According to PBEsol on HSE06 bands, valence-band holes in zirconium molybdate (ZrMo₂O₈) (C2/m) (remark: The mobility isn't shown to be converged with the carriers' mesh of wavevectors; At their thermal speed the carriers would travel less than 0.5 nm between collisions, so transport in bands, which the calculation assumes, doesn't hold) has an effective density of states N_eff at room temperature of 20 ×10¹⁹ per cm³, a S (model, 1e18 cm⁻³, 300 K) of 630 μV/K, a modeled maximum power factor at room temperature of 3.7 μW/(cm K²), a high-frequency dielectric constant ε∞ of 4.00, a static relative permittivity of 18.8 and a highest phonon energy ħω_max of 124 meV.
At the PBEsol on HSE06 bands+SOC level, holes in Li2TaNbO6 (R3) (remark: The conductivity mass isn't shown to be converged with the carriers' mesh of wavevectors; Along at least one direction, the mobility isn't converged) shows an effective density of states N_eff at room temperature of 13 ×10¹⁹ per cm³, a S (model, 1e18 cm⁻³, 300 K) of 620 μV/K, a modeled maximum power factor at room temperature of 5.8 μW/(cm K²), a high-frequency dielectric constant ε∞ of 4.50, a static relative permittivity of 36.2 and a highest phonon energy ħω_max of 109 meV.
According to PBEsol on HSE06 bands, electrons as charge carriers in β-gallium(II) sulfide (P6₃/mmc) (remark: Along at least one direction, the mobility isn't converged; The power factor isn't converged with the carriers' mesh of wavevectors) has an effective density of states N_eff at room temperature of 4.8 ×10¹⁹ per cm³, a S (model, 1e18 cm⁻³, 300 K) of -490 μV/K, a modeled maximum power factor at room temperature of 18 μW/(cm K²), a high-frequency dielectric constant ε∞ of 5.90, a static relative permittivity of 8.1 and a highest phonon energy ħω_max of 45 meV.
According to PBEsol on HSE06 bands, electrons as charge carriers in trigonal yttrium oxyfluoride (remark: Along at least one direction, the mobility isn't converged; The power factor isn't converged with the carriers' mesh of wavevectors) has an effective density of states N_eff at room temperature of 30 ×10¹⁹ per cm³, a S (model, 1e18 cm⁻³, 300 K) of -620 μV/K, a modeled maximum power factor at room temperature of 7.3 μW/(cm K²), a high-frequency dielectric constant ε∞ of 3.10, a static relative permittivity of 13.3 and a highest phonon energy ħω_max of 75 meV.
According to PBEsol on HSE06 bands+SOC, holes in ZrO2 (P42/nmc) (remark: The mobility isn't shown to be converged with the carriers' mesh of wavevectors; At their thermal speed the carriers would travel less than 0.5 nm between collisions, so transport in bands, which the calculation assumes, doesn't hold) has an effective density of states N_eff at room temperature of 66 ×10¹⁹ per cm³, a S (model, 1e18 cm⁻³, 300 K) of 750 μV/K, a modeled maximum power factor at room temperature of 15 μW/(cm K²), a high-frequency dielectric constant ε∞ of 4.80, a static relative permittivity of 68.5 and a highest phonon energy ħω_max of 95 meV.
According to PBEsol on HSE06 bands, electrons as charge carriers in gamma-gallium(II) selenide (R3m) (remark: The mobility isn't shown to be converged with the carriers' mesh of wavevectors; Its two meshes differ by a factor of 1.5 or more, so the mobility and what follows from it may be far off) has an effective density of states N_eff at room temperature of 0.41 ×10¹⁹ per cm³, a S (model, 1e18 cm⁻³, 300 K) of -320 μV/K, a modeled maximum power factor at room temperature of 15 μW/(cm K²), a high-frequency dielectric constant ε∞ of 6.70, a static relative permittivity of 8.8 and a highest phonon energy ħω_max of 38 meV.
According to PBEsol on HSE06 bands+SOC, holes in CuPN2 (I-42d) (remark: The mobility isn't shown to be converged with the carriers' mesh of wavevectors) has an effective density of states N_eff at room temperature of 39 ×10¹⁹ per cm³, a S (model, 1e18 cm⁻³, 300 K) of 690 μV/K, a modeled maximum power factor at room temperature of 26 μW/(cm K²), a high-frequency dielectric constant ε∞ of 5.70, a static relative permittivity of 10.1 and a highest phonon energy ħω_max of 140 meV.
According to PBEsol on HSE06 bands+SOC, valence-band holes in alpha-tin monoselenide (remark: The mobility isn't shown to be converged with the carriers' mesh of wavevectors; Its two meshes differ by a factor of 1.5 or more, so the mobility and what follows from it may be far off) has an effective density of states N_eff at room temperature of 2.5 ×10¹⁹ per cm³, a S (model, 1e18 cm⁻³, 300 K) of 460 μV/K, a modeled maximum power factor at room temperature of 21 μW/(cm K²), a high-frequency dielectric constant ε∞ of 15.5, a static relative permittivity of 31.3 and a highest phonon energy ħω_max of 23 meV.